Formula & Symmetry & System & Functional & Longitudinal modulus M passed to AMSET [GPa] \\
\hline
zinc-blende gallium nitride & - & temperature: 300, bands: hse06, carriers: holes, doping: 19 & strained cells' stresses (r2SCAN) & 347 \\
AlIrFeTi & F-43m, No. 216 & temperature: 300, carriers: electrons, doping: 19 & DFT (r2SCAN) & 424 \\
ordered GeTe$_{0.75}$S$_{0.25}$ & R-3m, No. 166 & temperature: 600, bands: hse06, carriers: electrons, doping: 19 & strained cells' stresses (r2SCAN+rVV10) & 53 \\
Ge4Se3S & R3m & temperature: 600, bands: hse06, carriers: holes, doping: 19 & strained cells' stresses (r2SCAN+rVV10) & 62 \\
Te$_{4}$S & P3$_{2}$21, No. 154 & temperature: 300, bands: hse06, carriers: holes, doping: 19 & strained cells' stresses (r2SCAN+rVV10) & 40 \\
Sr3As4 & Fdd2 & temperature: 600, bands: hse06, carriers: electrons, doping: 19 & strained cells' stresses (r2SCAN) & 74 \\
CuTlO & I4$_{1}$/a, No. 88 & temperature: 900, bands: hse06, carriers: electrons, doping: 19 & strained cells' stresses (r2SCAN+U) & 28 \\
aluminum antimonide & P6$_{3}$mc, No. 186 & - & strained cells' stresses (r2SCAN) & 99 \\
RhYTe & F-43m, No. 216 & temperature: 600, carriers: holes, doping: 19 & strained cells' stresses (r2SCAN+rVV10) & 177 \\
CdZnSb2 & P21/c & - & strained cells' stresses (r2SCAN) & 87 \\
SnHgSr$_{2}$ & Fm-3m, No. 225 & temperature: 600, bands: hse06, carriers: electrons, doping: 19 & strained cells' stresses (r2SCAN) & 67 \\
ordered Mg$_{0.25}$Cd$_{0.75}$Sb$_{2}$ & C222, No. 21 & temperature: 300, bands: hse06, carriers: holes, doping: 19 & strained cells' stresses (r2SCAN+rVV10) & 56 \\
GeWO$_{4}$ & P2$_{1}$3, No. 198 & temperature: 600, bands: hse06, carriers: holes, doping: 19 & strained cells' stresses (r2SCAN+U) & 31 \\
Mg$_{3}$SbAs & P3m1, No. 156 & temperature: 600, bands: hse06, carriers: electrons, doping: 19 & strained cells' stresses (r2SCAN+rVV10) & 72 \\
Ba2CdAsP & Cmc21 & - & strained cells' stresses (r2SCAN+rVV10) & 75 \\
CsNbW2Se6 & P-62m & temperature: 600, bands: hse06, carriers: electrons, doping: 19 & strained cells' stresses (r2SCAN+rVV10) & 70 \\
SiAsTe3 & R-3 & temperature: 600, bands: hse06, carriers: holes, doping: 19 & strained cells' stresses (r2SCAN+rVV10) & 50 \\
CsKIn2Sb8 & C2 & - & strained cells' stresses (r2SCAN+rVV10) & 31 \\
RhBiSe & Pbca, No. 61 & temperature: 600, bands: hse06, carriers: electrons, doping: 19 & strained cells' stresses (r2SCAN+rVV10) & 195 \\
InTl$_{3}$Se$_{4}$ & I-42m, No. 121 & temperature: 600, bands: hse06, carriers: electrons, doping: 19 & strained cells' stresses (r2SCAN+rVV10) & 52 \\
Bi$_{2}$SnMg$_{4}$Ca & R-3m, No. 166 & temperature: 900, bands: hse06, carriers: electrons, doping: 19 & strained cells' stresses (r2SCAN) & 80 \\
zirconium dibromide & P6$_{3}$/mmc, No. 194 & temperature: 600, bands: hse06, carriers: electrons, doping: 19 & strained cells' stresses (r2SCAN+D4) & 57 \\
TlSe-type thallium indium disulfide & - & temperature: 300, bands: hse06, carriers: electrons, doping: 19 & strained cells' stresses (r2SCAN+rVV10) & 57 \\
Y4C3 & I-43d & - & strained cells' stresses (r2SCAN) & 119 \\
SnPd$_{3}$O$_{8}$ & P2$_{1}$/c, No. 14 & temperature: 900, bands: hse06, carriers: electrons, doping: 19 & strained cells' stresses (r2SCAN) & 324 \\
CdP2 & Pna21 & - & strained cells' stresses (r2SCAN) & 102 \\
ordered HgAs$_{0.75}$P$_{1.25}$ & P1, No. 1 & - & strained cells' stresses (r2SCAN+rVV10) & 56 \\
CdHgMg$_{2}$Se$_{4}$ & I-42m, No. 121 & - & strained cells' stresses (r2SCAN+rVV10) & 73 \\
CdGe$_{6}$Te$_{7}$ & R3, No. 146 & temperature: 600, bands: hse06, carriers: holes, doping: 19 & strained cells' stresses (r2SCAN+rVV10) & 60 \\
Sn$_{4}$CaTe$_{5}$ & Imm2, No. 44 & temperature: 600, bands: hse06, carriers: holes, doping: 19 & strained cells' stresses (r2SCAN+rVV10) & 75 \\
CdLi$_{2}$Cl$_{4}$ & P4$_{1}$22, No. 91 & temperature: 600, bands: hse06, carriers: electrons, doping: 19 & strained cells' stresses (r2SCAN) & 47 \\
Ga$_{3}$Hg$_{2}$Cu$_{3}$Si$_{4}$Te$_{16}$ & P-4, No. 81 & temperature: 600, bands: hse06, carriers: electrons, doping: 19 & strained cells' stresses (r2SCAN) & 57 \\